Simulation summary

elementary step N$_2$O* ⟶ N$_2$* + O* on an Ir(111) surface precovered with hexafluoroacetylacetonate at 1.9 nm⁻², 1.61 nm² cell, hfac: hexafluoroacetylacetonate by RPBE//rev-vdW-DF2 (remark: the reactant is unbound in this method, so this means little; the top lies below the separated reactants or products) -> activation barrier from the adsorbed reactant -0.31 eV
amorphous In-Ga-Zn oxide (In:Ga:Zn = 2:1:2), In atom (bonded to 6 O at 2.14 to 2.21 Å), defect-free, quenched sample 6 by HSE06 on r²SCAN geometries (remark: such values missed their lab check, which had only other elements; a learned potential made the glass) -> quadrupole coupling C_Q of ¹¹⁵In -110 MHz
TiN (Fm-3m), C trapped at a vacancy of N, C next to 6 Ti by r2SCAN (remark: rough, from a coarse k-mesh) -> relaxation volume 1.7 Å³
elementary step NH$_3$(ads) + I(ads) → NH$_2$(ads) + HI(ads) on ScSi(010) (Sc/Si termination, axes c < a < b) by optB88-vdW//rev-vdW-DF2 (remark: the same calculation in rev-vdW-DF2 missed its lab check; a lower path, on which other bonds change too, may exist) -> activation barrier from the separately adsorbed reactants 2.24 eV
TaB$_2$ (P6/mmm), $\mathrm{C_{i}}$ diffusion by r2SCAN (remark: not checked against measurements; the real crystal is probably full of vacancies, unlike this ideal one) -> migration barrier for diffusion in three dimensions (without zero-point energy) 0.88 eV, migration barrier for diffusion in three dimensions (with zero-point energy) 0.84 eV
breakdown of Rh(CH$_2$CHCH$_2$)(CO)$_2$* into Rh(CH$_2$CHCH$_2$)(CO)* and CO* on an Rh(111) surface carrying a preadsorbed H layer of 9.9 atoms per nm², 1.01 nm² cell by harmonic transition-state theory on optB88-vdW//rev-vdW-DF2 (remark: the same calculation in rev-vdW-DF2 missed its lab check on clean surfaces' barriers; may be too fast, as any rise to the separated fragments isn't counted) -> log10 of the forward rate constant in s⁻¹ (200 °C) 10.3, log10 of the forward rate constant in s⁻¹ (300 °C) 10.7, log10 of the forward rate constant in s⁻¹ (400 °C) 10.9, log10 of the reaction probability per collision from the gas (300 °C, if the layer doesn't block it) 0.0
CH$_3$O adsorbed on Ru(0001) precovered with p-cymene at 0.6 molecules per nm², 1.59 nm² cell, cymene: p-cymene by r²SCAN+rVV10//rev-vdW-DF2 (remark: the same calculation in rev-vdW-DF2 missed its lab check on clean surfaces; the clean surface's cell may differ in width) -> change in adsorption energy from the clean surface (positive if weaker) 0.08 eV
short-circuited Mo(110)/wurtzite Al$_{0.67}$Sc$_{0.33}$N(0001)/Mo(110) capacitor, 8 cation planes thick, ordered alloy with zigzag chains of the rarer cation, at -1% biaxial strain, bcc Mo strained to fit the film, abrupt single-domain model, planes counted from the interface that the polarization points away from by r²SCAN+rVV10 (remark: not checked against measurements; the electrode is strained by up to 5.3%) -> mean cation Bader charge in cation plane 1 2.19 e, mean cation Bader charge in cation plane 2 2.23 e, mean cation Bader charge in cation plane 3 2.23 e, mean cation Bader charge in cation plane 4 2.22 e, mean cation Bader charge in cation plane 5 2.22 e, mean cation Bader charge in cation plane 6 2.22 e
amorphous In-Ga-Zn-O (In:Ga:Zn = 1:2:1), Ga atom (bonded to 4 O at 1.84 to 1.91 Å), defect-free, quenched sample 5 by HSE06 on r²SCAN geometries (remark: such values missed their lab check; a learned potential made the glass) -> quadrupole coupling C_Q of ⁷¹Ga 24.8 MHz
ZB GaAs, vacancy on the As sublattice complexed with a Mg dopant on a Ga site, charge +1, spin 1/2, about C3v symmetry, nucleus: Ga with 3 As at 2.42 to 2.43 Å, with the most spin, mean of 3 alike by HSE06 (remark: this charge is never the stable one; not fully relaxed; the isotropic part lacks core polarization) -> isotropic ⁶⁹Ga hyperfine coupling a 65.0 MHz, axial ⁶⁹Ga hyperfine coupling b (A∥ = a + 2b) 29.6 MHz
surface-hydroxylated (0001) α-Al$_2$O$_3$ (areal density of bridging OH = 15.3 nm⁻²), In atom (bonded to 3 I, and to 3 O of the surface) of intact adsorbed InI3, coverage 0.73 per nm² by PBEsol ΔSCF on r²SCAN+rVV10 geometries (remark: not checked against measurements) -> core-level In 3d5/2 binding-energy shift (relative to In bonded to 3 I in gaseous InI3) -3.26 eV
amorphous ternary oxide containing indium and zinc in a mole ratio of 1 to 1, In atom (with a share of the trapped electrons; neighbours O at 2.23, 2.27, 2.29 and 2.31 Å; nearest metal Zn at 2.93 Å; 1.93 Å from the defect) at an O vacancy with one H 2.3 Å away (charge -1; as H on metal; the missing O was bonded to 1 In and 3 Zn; the metals nearest to the vacant site are In at 1.9 Å, Zn at 2.0 Å, Zn at 2.2 Å, Zn at 2.2 Å and In at 3.0 Å) by r²SCAN ΔSCF (remark: not checked against measurements; a learned potential made the glass; it may ionize in a larger cell; metals trap two of the electrons, and in HSE06 such forms are almost never as stable as charge +1; without the cell's charged background, about 0.2 eV higher per unit of positive charge) -> core-level In 3d binding-energy shift (relative to its element's mean in the defect-free film) -0.58 eV